PBEsol ΔSCF on HSE06 geometries predicts that a Hf atom (bonded to 7 O at 1.96 to 2.40 Å; bonded to the added O; 0.1 Å into the amorphous SiO2 from the interface) at interstitial O (charge -2; 1.4 Å into the amorphous SiO2 from the interface) in a stack of a-HfO$_2$ on a-SiO$_2$ (remark: atoms' shifts narrowly missed their lab check; one small model of the interface; includes a wider rearrangement of the stack; the frozen core made Hf's shifts 21% too large in test molecules; includes this model's interface dipole) has a Hf 4f core-electron binding energy shift (ΔCEBE), zeroed at the interior average of the amorphous HfO$_2$ film without the defect of 0.11 eV, a ΔE$_{init}$(Hf 4f) relative to the mean binding energy inside defect-free a-HfO$_2$ of -0.10 eV and a final-state relaxation component of the hafnium 4f photoemission shift from the average line inside the amorphous HfO$_2$ before the defect is introduced of 0.21 eV.